Mo2C [Pbcn], Sn migration by the vacancy mechanism, on Mo's site, paired with a vacancy of Mo, axes a < c < b, rich limits set by the pure elements or spontaneous vacancies, ignoring other compounds
functional: PBEsol on r2SCAN geometries
remark: the same calculation in r2SCAN missed its lab check; diffusion in real samples may be far faster
activation energy of diffusion with equilibrium vacancies (Mo-rich): 5.43 eV
activation energy of diffusion with equilibrium vacancies (C-rich): 5.13 eV

trinickel silicide (Ni3Si) [Pm-3m], Be diffusing by the vacancy mechanism, Ni sublattice, paired with V_Ni, rich limits at the elemental references or the onset of spontaneous vacancy formation, other compounds not considered
functional: r²SCAN
remark: this method missed its lab check; an upper bound; diffusion in real samples may be far faster
activation energy of diffusion with equilibrium vacancies (Ni-rich): 2.65 eV
activation energy of diffusion with equilibrium vacancies (Si-rich): 2.07 eV

osmium (Os) [P6_3/mmc], Cd diffusing by the vacancy mechanism, on the Os sublattice, in a pair with one Os vacancy
functional: optB86b-vdW on r2SCAN geometries
remark: the same calculation in r2SCAN missed its lab check on differences between solutes
activation energy of diffusion with equilibrium vacancies: 5.77 eV
activation energy of diffusion at a fixed vacancy concentration: 2.46 eV

MoP [P-6m2], Fe migration by the vacancy mechanism, on Mo's site, paired with a vacancy of Mo, rich limits set by the pure elements or spontaneous vacancies, ignoring other compounds
functional: PBEsol on r2SCAN geometries
remark: the same calculation in r2SCAN missed its lab check; diffusion in real samples may be far faster
activation energy of diffusion with equilibrium vacancies (Mo-rich): 6.26 eV
activation energy of diffusion with equilibrium vacancies (P-rich): 4.74 eV

RhAl [Pm-3m], Ge migration by the vacancy mechanism, on Al's site, paired with a vacancy of Al, rich limits set by the pure elements or spontaneous vacancies, ignoring other compounds
functional: optB86b-vdW on r2SCAN geometries
remark: the same calculation in r2SCAN missed its lab check; an upper bound; diffusion in real samples may be far faster
activation energy of diffusion with equilibrium vacancies (Rh-rich): 1.71 eV
activation energy of diffusion with equilibrium vacancies (Al-rich): 3.44 eV

Au [Fm-3m], Fe migration by the vacancy mechanism, on Au's site, paired with a vacancy of Au
functional: r²SCAN
remark: this method missed its lab check on differences between solutes
activation energy of diffusion with equilibrium vacancies: 1.06 eV
activation energy of diffusion at a fixed vacancy concentration: 0.63 eV

Nb4N3 [I4/mmm], Zn diffusing by the vacancy mechanism, Nb sublattice, paired with V_Nb, rich limits at the elemental references or the onset of spontaneous vacancy formation, other compounds not considered
functional: RPBE on r2SCAN geometries
remark: the same calculation in r2SCAN missed its lab check; diffusion in real samples may be far faster
activation energy of diffusion with equilibrium vacancies (Nb-rich): 4.51 eV
activation energy of diffusion with equilibrium vacancies (N-rich): 3.14 eV

Zr [P63/mmc], Y migration by the vacancy mechanism, on Zr's site, paired with a vacancy of Zr
functional: RPBE on r2SCAN geometries
remark: the same calculation in r2SCAN missed its lab check on differences between solutes
activation energy of diffusion with equilibrium vacancies: 2.59 eV
activation energy of diffusion at a fixed vacancy concentration: 0.54 eV